At the r2SCAN+rVV10 level, trigonal PbAg₂K₃Cl₉ (P3̄m1) shows an imaginary part of the interband dielectric function at 3 eV of 0.51 and an imaginary part of the interband dielectric function at 5 eV of 1.5.

At the DFT (r2SCAN) level, orthorhombic CoFe₃ (Pmma) shows an imaginary part of the interband dielectric function at 3 eV of 16 and an imaginary part of the interband dielectric function at 5 eV of 5.6.

According to DFT (r2SCAN), tetragonal CuPd₄La₂Ge₃ (P4̄m2) has an imaginary part of the interband dielectric function at 0.5 eV of 76, an imaginary part of the interband dielectric function at 0.75 eV of 45, an imaginary part of the interband dielectric function at 1 eV of 22, an imaginary part of the interband dielectric function at 1.25 eV of 19, an imaginary part of the interband dielectric function at 1.5 eV of 16 and an imaginary part of the interband dielectric function at 2 eV of 12.

At the DFT (r2SCAN) level, hexagonal Au₃Sc₅ (P6₃/mcm) shows an imaginary part of the interband dielectric function at 0.5 eV of 87, an imaginary part of the interband dielectric function at 0.75 eV of 42, an imaginary part of the interband dielectric function at 1 eV of 44, an imaginary part of the interband dielectric function at 1.25 eV of 29, an imaginary part of the interband dielectric function at 1.5 eV of 19 and an imaginary part of the interband dielectric function at 2 eV of 16.

According to DFT (r2SCAN), monoclinic Au₇Ag₅ (C2/m) has an imaginary part of the interband dielectric function at 0.5 eV of 101, an imaginary part of the interband dielectric function at 0.75 eV of 28, an imaginary part of the interband dielectric function at 1 eV of 11, an imaginary part of the interband dielectric function at 1.25 eV of 5.7, an imaginary part of the interband dielectric function at 1.5 eV of 3.3 and an imaginary part of the interband dielectric function at 2 eV of 1.5.

According to DFT (r2SCAN), trigonal Ga₂Rh₂MgLa (P3̄m1) has an imaginary part of the interband dielectric function at 3 eV of 9.4 and an imaginary part of the interband dielectric function at 5 eV of 6.6.

According to DFT (r2SCAN), cubic GaRu₂Ge (Fm3̄m) has an imaginary part of the interband dielectric function at 0.5 eV of 19, an imaginary part of the interband dielectric function at 0.75 eV of 5.7, an imaginary part of the interband dielectric function at 1 eV of 2.8, an imaginary part of the interband dielectric function at 1.25 eV of 1.8, an imaginary part of the interband dielectric function at 1.5 eV of 2.2 and an imaginary part of the interband dielectric function at 2 eV of 7.8.

At the DFT (r2SCAN) level, 211 MAX phase AlZr₂C shows an imaginary part of the interband dielectric function at 3 eV of 14 and an imaginary part of the interband dielectric function at 5 eV of 10.

At the DFT (r2SCAN) level, tetragonal Al₂ZnNb (P4/mmm) shows an imaginary part of the interband dielectric function at 0.5 eV of 20, an imaginary part of the interband dielectric function at 0.75 eV of 22, an imaginary part of the interband dielectric function at 1 eV of 18, an imaginary part of the interband dielectric function at 1.25 eV of 20, an imaginary part of the interband dielectric function at 1.5 eV of 20 and an imaginary part of the interband dielectric function at 2 eV of 12.

According to DFT (r2SCAN), L12 Ni3Sn (Pm-3m) has an imaginary part of the interband dielectric function at 0.5 eV of 41, an imaginary part of the interband dielectric function at 0.75 eV of 87, an imaginary part of the interband dielectric function at 1 eV of 93, an imaginary part of the interband dielectric function at 1.25 eV of 65, an imaginary part of the interband dielectric function at 1.5 eV of 41 and an imaginary part of the interband dielectric function at 2 eV of 18.

According to DFT (r2SCAN), LaCu2Si2 (I4/mmm) has an imaginary part of the interband dielectric function at 3 eV of 13 and an imaginary part of the interband dielectric function at 5 eV of 8.3.

According to r2SCAN+rVV10, NaPaSe2 (R-3m) has an imaginary part of the interband dielectric function at 0.5 eV of 13, an imaginary part of the interband dielectric function at 0.75 eV of 9.3, an imaginary part of the interband dielectric function at 1 eV of 12, an imaginary part of the interband dielectric function at 1.25 eV of 8.1, an imaginary part of the interband dielectric function at 1.5 eV of 7.0 and an imaginary part of the interband dielectric function at 2 eV of 3.5.

At the DFT (r2SCAN) level, tetragonal Ni₆GeAs (P4/mmm) shows an imaginary part of the interband dielectric function at 0.5 eV of 31, an imaginary part of the interband dielectric function at 0.75 eV of 22, an imaginary part of the interband dielectric function at 1 eV of 41, an imaginary part of the interband dielectric function at 1.25 eV of 65, an imaginary part of the interband dielectric function at 1.5 eV of 62 and an imaginary part of the interband dielectric function at 2 eV of 25.

At the DFT (r2SCAN) level, orthorhombic InZn₂Y₆ (Immm) shows an imaginary part of the interband dielectric function at 3 eV of 8.9 and an imaginary part of the interband dielectric function at 5 eV of 5.6.

According to DFT (r2SCAN), tetragonal ZnAu₅ (P4/mmm) has an imaginary part of the interband dielectric function at 3 eV of 7.4 and an imaginary part of the interband dielectric function at 5 eV of 4.6.

According to DFT (r2SCAN), Cu2TiAl (P63/mmc) has an imaginary part of the interband dielectric function at 3 eV of 13 and an imaginary part of the interband dielectric function at 5 eV of 8.4.